DFT results

* 4H-SiC, Be–B complex (Be_Si–B_C), 4H polytype, charge 0, spin 1/2, on the hexagonal site of Si and the quasi-cubic site of C, about Cs symmetry, nucleus: Si with 3 C at 1.87 to 1.90 Å and 1 B at 1.93 Å, 1.93 Å from the atom with the most spin: PBEsol on HSE06 geometries (remark: this charge is never the stable one; probably depends on the cell's size; the isotropic part lacks core polarization) ²⁹Si isotropic hyperfine coupling constant 6.61 MHz, axial spin-dipolar term b of the ²⁹Si A-tensor (A∥ = a_iso + 2b) 0.24 MHz
* c-Si, Ga–Au complex (Ga_Si–Au_Si), charge 0, spin 1, about C3v symmetry, nucleus: Si with 3 Si at 2.34 to 2.36 Å and 1 Au at 2.42 Å, 2.42 Å from the atom with the most spin, mean of 3 alike: DD-PBE0 on HSE06 geometries (remark: the ground state is unsure; the isotropic part lacks core polarization) ²⁹Si isotropic hyperfine coupling constant -35.5 MHz, axial spin-dipolar term b of the ²⁹Si A-tensor (A∥ = a_iso + 2b) -13.7 MHz
* β-Si₃N₄, Pd substituting for Si (Pd_Si), charge -2, spin 1, about Cs symmetry, nucleus: Si with 4 N at 1.64 to 1.77 Å, 2.95 Å from the atom with the most spin, mean of 2 alike: r2SCAN on HSE06 geometries (remark: the isotropic part lacks core polarization) ²⁹Si isotropic hyperfine coupling constant -2.71 MHz, axial spin-dipolar term b of the ²⁹Si A-tensor (A∥ = a_iso + 2b) -0.61 MHz
* HfSiO4 in I41/amd, Fe on Hf's site, charge +1, spin 7/2, about C1 symmetry, nucleus: Si with 4 O at 1.60 to 1.66 Å, 3.32 Å from the atom with the most spin: r2SCAN on HSE06 geometries (remark: the isotropic part lacks core polarization) ²⁹Si isotropic hyperfine coupling constant 5.65 MHz, axial spin-dipolar term b of the ²⁹Si A-tensor (A∥ = a_iso + 2b) -0.32 MHz